DFT results

strontium fluoride (SrF2) [#225]; HSE06; calculated Eg (with SOC): 9.06 eV
Sc5Si3 on Si(111), with segregated Se; r2SCAN; interfacial energy γ: -0.06 J/m²
Nb2Se(001) [C2/m]/SiO2(100) [P41212] interface; r2SCAN+rVV10; minimum atom–atom distance between film and substrate: 2.04 angstrom
Fm-3m Ir2P(100) on R-3m MgB9N(0001); r2SCAN+rVV10 (remark: this method failed a lab check: work of separation); ideal work of separation: 4.53 J/m²
Ba5Ta4O15(0001) [P-3m1]/Ba2CaWO6(101) [I4/m] interface; r2SCAN+rVV10; ideal work of separation: 1.83 J/m²; minimum atom–atom distance between film and substrate: 2.33 angstrom; dipole potential step across the interface: 0.69 eV
NbFeSb(110) [F-43m]/AgCoO2(10-10) [P63/mmc] heterostructure; r2SCAN+rVV10 with HSE06 band edges; valence-band offset (NbFeSb minus AgCoO2): 1.04 eV; conduction-band offset (NbFeSb minus AgCoO2): -0.50 eV
GaAs/Al0.5625Ga0.4375P0.6875Sb0.3125 on GaAs(001); HSE06+SOC; conduction-band offset (Al0.5625Ga0.4375P0.6875Sb0.3125 minus GaAs): 0.161 eV; valence-band offset (GaAs minus Al0.5625Ga0.4375P0.6875Sb0.3125): 0.035 eV; calculated band gap Eg of GaAs: 1.304 eV; calculated band gap Eg of Al0.5625Ga0.4375P0.6875Sb0.3125: 1.501 eV
R3c Ag3AsSe3(11-20) on I41/a SrWO4(112); r2SCAN+rVV10 with HSE06 band edges; valence-band offset (Ag3AsSe3 minus SrWO4): 3.52 eV; conduction-band offset (Ag3AsSe3 minus SrWO4): -1.09 eV
HfN(111)//GaN(0001) interface, Si on Ga site, 0.71×10¹⁴/cm²; r2SCAN (remark: the reference site may not be converged; an idealized interface; this method failed its lab check on Si and Ge); energy to transfer the dopant from the GaN interior to the interface: -0.75 eV
R-3m RbYS2(10-11) on P-3m1 Sm2O2S(01-11); r2SCAN+rVV10; ideal work of separation: 0.87 J/m²; minimum atom–atom distance between film and substrate: 2.26 angstrom; dipole potential step across the interface: -0.82 eV
I4/mmm Ba4Sb2O(101) on Fm-3m BaTe(100); r2SCAN+rVV10 with HSE06 band edges; valence-band offset (Ba4Sb2O minus BaTe): 1.19 eV; conduction-band offset (Ba4Sb2O minus BaTe): 0.10 eV
K3P(0001) [P63/mmc]/OsAs2(001) [Pnnm] heterostructure; r2SCAN+rVV10 with HSE06 band edges; valence-band offset (K3P minus OsAs2): 0.20 eV; conduction-band offset (K3P minus OsAs2): -0.18 eV
Ni2In on 4H-SiC(000-1); r2SCAN with HSE06 band edges (remark: this method failed its lab check); Ec − EF at the interface: 1.55 eV; EF − Ev at the interface: 1.59 eV
PtCoO2(01-12) [R-3m]/BaTiO3(010) [Amm2] interface; r2SCAN+rVV10; minimum atom–atom distance between film and substrate: 1.88 angstrom; dipole potential step across the interface: 1.27 eV
Ga2O3(0001) [R-3c]/1L-WSe2 interface; r2SCAN+rVV10 (remark: this method missed its lab check); total (electronic + ionic) out-of-plane dielectric constant of the film: 17.8
NiAl(110) deposited on MoSi-terminated Mo3Si(001); r2SCAN+rVV10; ideal work of separation: 3.51 J/m²; adhesion work (no more than twice the surface energy of the metal): 3.51 J/m²; θc: 41 deg; vertical distance across the interface: 2.00 angstrom
YF3(010) [Pnma]/CuInS2(110) [I-42d] interface; r2SCAN+rVV10; ideal work of separation: 0.41 J/m²; minimum atom–atom distance between film and substrate: 2.12 angstrom; dipole potential step across the interface: -0.40 eV
Na3P(10-11) [P63/mmc]/HfO2(100) [Pca21] heterostructure; r2SCAN+rVV10 with HSE06 band edges; valence-band offset (Na3P minus HfO2): 3.99 eV; conduction-band offset (Na3P minus HfO2): -0.89 eV
crystalline Au3Ti deposited on Al2O3; r2SCAN (remark: a learned potential made the glass); work function of the separated electrode: 4.398 eV; unrelaxed Wad: 1.630 J/m²
SrS(100) [Fm-3m]/CdSnP2(100) [I-42d] interface; r2SCAN+rVV10; ideal work of separation: 0.31 J/m²; minimum atom–atom distance between film and substrate: 3.11 angstrom; dipole potential step across the interface: -0.25 eV
InxGa1−xAs (x = 0.375)/In0.75Al0.25As0.0625P0.9375 interface, pseudomorphic on InP(001); HSE06+SOC; conduction-band offset (In0.75Al0.25As0.0625P0.9375 minus In0.375Ga0.625As): 0.600 eV; valence-band offset (In0.375Ga0.625As minus In0.75Al0.25As0.0625P0.9375): 0.510 eV; calculated band gap Eg of In0.375Ga0.625As: 0.602 eV; calculated band gap Eg of In0.75Al0.25As0.0625P0.9375: 1.712 eV
Fm-3m MgO(100) on F-43m GaAs(100), fit 2; HSE06 (remark: this method missed its lab check); conduction-band offset (MgO minus GaAs): 2.48 eV [experimental value: the interface of MgO with GaAs: conduction band offset 2.2 eV (in size, (001) face, MgO on GaAs(001), photoemission)]
Fe3Si deposited on Si(111), with segregated Ge; r2SCAN with HSE06 band edges (remark: this method failed its lab check); Ec − EF at the interface: 0.43 eV; EF − Ev at the interface: 0.69 eV
Y5Ge3 deposited on AlN(0001); r2SCAN; interfacial energy γ: 1.53 J/m²
YNi3 on α-Ga2O3(0001); r2SCAN with HSE06 band edges (remark: this method failed its lab check); Ec − EF at the interface: -0.09 eV; EF − Ev at the interface: 4.71 eV
VSi2 on Si(110), with segregated S; r2SCAN; interfacial energy γ: 1.22 J/m²
SiO2 on Si1−xGex (x = 0.25) (001); r2SCAN with dielectric-dependent hybrid r2SCAN band edges (remark: a learned potential made the glass; this method missed its lab check); valence-band offset (Si0.75Ge0.25 minus SiO2): 5.62 eV; barrier from the valence band of Si0.75Ge0.25 to the conduction band of SiO2: 4.04 eV
R-3 CaSnO3(10-14) on F-43m SiGe(110); r2SCAN+rVV10 with HSE06 band edges; valence-band offset (CaSnO3 minus SiGe): -3.68 eV; conduction-band offset (CaSnO3 minus SiGe): 0.11 eV
ScGe(010) [Cmcm]/LaLuO3(100) [Pnma] interface; r2SCAN+rVV10; minimum atom–atom distance between film and substrate: 2.02 angstrom; dipole potential step across the interface: 0.42 eV
Ir(001) deposited on corundum-type In2O3(0001); r2SCAN+rVV10 with HSE06 band edges; Ec − EF at the interface: -0.24 eV
SrHg(111) [Pm-3m]/GeS(100) [Pnma] interface; r2SCAN+rVV10 (remark: this method failed a lab check: work of separation); ideal work of separation: 0.97 J/m²
GeSb2Te4(0001) [R-3m]/BN(110) [F-43m] interface; r2SCAN+rVV10; ideal work of separation: 0.36 J/m²; minimum atom–atom distance between film and substrate: 3.36 angstrom; dipole potential step across the interface: -0.17 eV